Calculated properties

Compound	Space group	System	Functional	Theoretical widest gap near the Fermi level [eV]	Theoretical gap between filled and empty levels [eV]
WMoTe4	Pmma, #51	neutral molybdenum interstitial, 24-site supercell	DFT-LDA	0.288	0.000
SnSi7	Pmm2, #25	-	r2SCAN meta-GGA	0.499	0.499